Boltzmann equation in r²SCAN gives HfPbO$_3$ (space group R3c, no. 161) (temperature: 300) a mean relative phonon linewidth at 300 K (BTE, r2SCAN) of 8.57 %. linear response in r²SCAN predicts that VSi$_2$ (space group F222, no. 22) (spin-orbit: if heavy) has a λ of 0.27.